Pb3Hf2O7 in I4/mmm, at 1.5 GPa by r²SCAN → volume per atom 14.7 A^3/atom
SnSi5C2Ge4 in Pm, -0.5% biaxial strain in the (001) plane by PBEsol → volume per atom 17.5 A^3/atom
Al4PAs2Sb in Pmm2, +2% biaxial strain in the (001) plane by PET-OMat-S (machine-learned potential) → volume per atom 24.8 A^3/atom
NiPt2Co in Pmmm, +1.5% biaxial strain in the (100) plane by PBEsol → volume per atom 13.1 A^3/atom
ZnK6Se4 in P63mc, +0.75% biaxial strain in the (0001) plane by r²SCAN → volume per atom 32.5 A^3/atom
AlScIn2N4 in R3m, -0.5% biaxial strain in the (0001) plane by PBEsol → volume per atom 11.1 A^3/atom
InAl3 in Pm-3m, -0.75% biaxial strain in the (111) plane by LDA → volume per atom 18.0 A^3/atom
Sn3SiO8 in R-3, -1% biaxial strain in the (0001) plane by PBEsol → volume per atom 10.0 A^3/atom
AlIn3P4 in R3m, -2% biaxial strain in the (0001) plane by GFN1-xTB (tight binding) → volume per atom 24.5 A^3/atom
Cu7Ni in C2/m, +2.4% biaxial strain in the (001) plane by EAM (force field) → volume per atom 12.1 A^3/atom
AuAg9In2 in P4/mmm, -2.4% biaxial strain in the (100) plane by PBEsol → volume per atom 17.1 A^3/atom
W3ReS4Se4 in P3m1, +2% biaxial strain in the (0001) plane by r2SCAN+D3(BJ) → volume per atom 19.7 A^3/atom